r2SCAN+rVV10 run on clean tantalum (110) surface, reaction AlMe2(OiPr) → AlMe(OiPr)* + Me* (dissociative adsorption), 1.23 nm² cell (remark: the saddle may be that of another motion) finished: qB(reacting Al, TS) = 1.74 e, qB(reacting C, TS) = -0.74 e
r2SCAN+rVV10 run on clean AlN(10-10) surface, reaction AsH3(g) → AsH2* + H* (dissociative adsorption; AsH2 goes to the Al atom and H to the N atom) at two bonded surface atoms (bare Al and bare N), 1.23 nm² cell (remark: charges from the smooth valence density) finished: net charge on the reacting Al atom from Bader analysis of the transition state = 2.36 e, net charge on the reacting N atom from Bader analysis of the transition state = -2.23 e, net charge on the reacting As atom from Bader analysis of the transition state = 0.17 e, net charge on the reacting H atom from Bader analysis of the transition state = 0.11 e